First-principles data

At the LDA level, CuAgAl2C2O2Cl8 [P1] shows an E_mix (ref. CuAlCOCl4 and AgAlCOCl4, both P-1) of 3.060 meV per atom.